monoclinic InGa2AlS6 (space group C2/c) by r²SCAN -> theoretical direct-gap volume deformation potential a_V -5.92 eV, incompressibility K 75.3 GPa
trigonal Ca2SnTe3 (space group P-3m1) by r2SCAN+rVV10 -> theoretical direct-gap volume deformation potential a_V 0.66 eV, incompressibility K 42.8 GPa
monoclinic C15H14O3 (space group Pc) by r2SCAN+rVV10 -> theoretical direct-gap volume deformation potential a_V 1.76 eV, incompressibility K 13.0 GPa
monoclinic Ba5Ge2N6 (space group C2/c) by r²SCAN -> theoretical direct-gap volume deformation potential a_V -2.75 eV, incompressibility K 65.2 GPa
monoclinic Gd2Si4CN6 (space group P21/c) by r²SCAN -> theoretical direct-gap volume deformation potential a_V -3.50 eV, volume dependence of the magnetic moment, ∂ln m/∂ln V 0.02, incompressibility K 174 GPa
orthorhombic La2HfO5 (space group Pnma) by r²SCAN -> theoretical direct-gap volume deformation potential a_V 0.31 eV, incompressibility K 144 GPa
triclinic Er(ClO4)3·H2O (space group P-1) by r²SCAN (remark: 4f levels left out) -> theoretical direct-gap volume deformation potential a_V -1.68 eV, incompressibility K 20.4 GPa
LaYTeO6 (space group P-31c) by r²SCAN -> theoretical direct-gap volume deformation potential a_V -3.65 eV, incompressibility K 115 GPa